{"compound": "Bi5Ce3Mn", "space_group": "P63/mcm", "method": "PBE", "formation energy [eV/atom]": -0.5}
{"compound": "NaLiBe2F6", "space_group": "C2/c", "method": "r2SCAN+rVV10", "formation energy [eV/atom]": -3.4}
{"compound": "O5Sc2W", "space_group": "C2/c", "method": "r2SCAN+U", "formation energy [eV/atom]": -3.2}
{"compound": "laitakarite (Bi4Se3)", "space_group": "R-3m", "method": "r2SCAN+rVV10", "formation energy [eV/atom]": -0.3}
{"compound": "barium orthoborate (Ba3(BO3)2)", "space_group": "R-3c", "method": "r2SCAN", "formation energy [eV/atom]": -3.0}
{"compound": "F6FeHe2Ni", "space_group": "P4/mmm", "method": "r2SCAN+U", "formation energy [eV/atom]": -1.7}
{"compound": "barium rhodate (BaRhO3)", "space_group": "Cmcm", "method": "r2SCAN", "formation energy [eV/atom]": -1.7}
{"compound": "B4DyNi4", "space_group": "R-3m", "method": "PBE", "formation energy [eV/atom]": -0.5}
{"compound": "K2Ni3Te4", "space_group": "R-3m", "method": "PBE", "formation energy [eV/atom]": -0.4}
{"compound": "La2LiPt3", "space_group": "R-3m", "method": "PBE", "formation energy [eV/atom]": -0.9}
{"compound": "Ca2N3P", "space_group": "Cmce", "method": "r2SCAN+rVV10", "formation energy [eV/atom]": -1.4}
{"compound": "NbI2Br3", "space_group": "P63/mmc", "method": "optB86b-vdW", "formation energy [eV/atom]": -0.6}